| Formula | Symmetry | Case | Method | Remark | Frequency of the lowest Γ-point optical mode (negative values denote imaginary frequencies) [1/cm] |
|---|---|---|---|---|---|
| LaGa$_{2}$ | P6/mmm | - | DFT-r2SCAN | - | 54.55 |
| HfTe | P-6m2 | - | DFT (LDA) | - | 184.6 |
| TaMo3S8 | Pmm2 | - | GFN1-xTB (tight binding) | doubtful: it relaxed to a cell whose proportions differ from the given one's by over 8% | 20.19 |
| GeSi$_{2}$ | P3m1 | [0001] axis strained uniaxially by -3% | PW91 | - | 66.87 |